NaAgCaCl4 (space group Imma) was studied in r2SCAN+rVV10, where its number of electrons in occupied 4d states per Ag atom equals 9.9, its centroid of the occupied Ag 4d PDOS (E_VBM = 0) equals -1.21 eV, its number of electrons in occupied 3p states per Cl atom equals 5.7 and its centroid of the occupied Cl 3p PDOS (E_VBM = 0) equals -2.18 eV.

Within DFT-r2SCAN, orthorhombic GaNb₃O₉ (space group Pmc2₁, #26) is found to have a number of electrons in occupied 4s states per Ga atom of 0.5, a centroid of the occupied Ga 4s PDOS (E_VBM = 0) of -5.65 eV, a number of electrons in occupied 4p states per Ga atom of 0.7, a centroid of the occupied Ga 4p PDOS (E_VBM = 0) of -3.65 eV, a number of electrons in occupied 4d states per Nb atom of 2.5 and a centroid of the occupied Nb 4d PDOS (E_VBM = 0) of -3.43 eV.